Calculated properties

We ran DFT-LDA on CdIn2O4 [Pnma, no. 62] and found that its mass per unit volume is 7.96 g/cm3 and its formation energy with respect to competing phases is 65 meV atom⁻¹. In the lab, CdIn2O4 (spinel, Fd-3m) shows a density of 6.92 g/cm³ (powder).

We ran r²SCAN on Fe2GaB2 [I4_1/amd, no. 141] and found that its mass per unit volume is 7.38 g/cm3, its cohesive energy is 5.05 eV/atom and its DOS at the Fermi level is 0.21 per eV per atom.

When Zn4Be3Si3O13 [P-43n, no. 218] is calculated with r²SCAN, the mass per unit volume is 3.88 g/cm3, the formation energy with respect to competing phases is 20 meV atom⁻¹ and the cohesive energy is 5.50 eV/atom.

When Ca2MgB12O21 [Pm, no. 6] is calculated with r²SCAN, the mass per unit volume is 3.27 g/cm3 and the cohesive energy is 6.61 eV/atom.

When V4CdC2 [P-3m1, no. 164] is calculated with r²SCAN, the mass per unit volume is 6.69 g/cm3, the formation energy with respect to competing phases is 41 meV atom⁻¹, the cohesive energy is 5.45 eV/atom and the DOS at the Fermi level is 0.58 per eV per atom.

When ScZr2V3N3 [Pmmn, no. 59] is calculated with r²SCAN, the mass per unit volume is 6.17 g/cm3, the formation energy with respect to competing phases is 15 meV atom⁻¹, the cohesive energy is 6.24 eV/atom and the DOS at the Fermi level is 0.36 per eV per atom.

We ran HSE on Ru2ZrAl [Fm-3m, no. 225] and found that its mass per unit volume is 8.79 g/cm3 and its formation energy with respect to competing phases is 11 meV atom⁻¹.

When Ba2Gd7Sb5Te4 [I4/mmm, no. 139] is calculated with r²SCAN, the mass per unit volume is 6.92 g/cm3, the formation energy with respect to competing phases is 90 meV atom⁻¹, the cohesive energy is 4.51 eV/atom and the DOS at the Fermi level is 0.33 per eV per atom.